Formula & Symmetry & Functional & Calculated E$_g$^dir − E$_g$ (DD-RSH-CAM) [eV] \\
\hline
thallium(III) chloride & C2/m & DD-RSH-CAM with spin-orbit coupling & 0.11 \\
HgTl$_2$GeS$_4$ & I-42m & DD-RSH-CAM with spin-orbit coupling & 0.00 \\
AgCs$_4$H$_3$ & Pm-3m & DD-RSH-CAM with spin-orbit coupling & 0.00 \\
orthorhombic silver indium sulfide & - & DD-RSH-CAM with spin-orbit coupling & 0.00 \\
SrLiN & P4$_2$/mmc & DD-RSH-CAM with spin-orbit coupling & 0.60 \\
calcite-type gallium borate & R-3c & DD-RSH-CAM with spin-orbit coupling & 0.00 \\
chalcopyrite CuGaS2 & I-42d & DD-RSH-CAM with spin-orbit coupling & 0.00 \\
SrLi$_4$P$_2$ & R-3m & DD-RSH-CAM with spin-orbit coupling & 0.82 \\
PbCa$_2$Cl$_6$ & Immm & DD-RSH-CAM with spin-orbit coupling & 0.12 \\
Ba2HgP2 & Cmc21 & DD-RSH-CAM with spin-orbit coupling & 0.00 \\
marshite (copper(I) iodide) & - & DD-RSH-CAM with spin-orbit coupling & 0.00 \\
RbGaH2 & Pnma & DD-RSH-CAM with spin-orbit coupling & 0.04 \\